Formula	Space group	System	Functional	Result
ordered Sn₀.₅Si₀.₅O₂	No. 65	+6.75% shear strain between [001] and [010]	DFT-PBEsol	total (electronic + ionic) dielectric constant 13
KCrF3	Pm-3m	-	DFT-PBEsol	ΔEf -2.5 eV atom⁻¹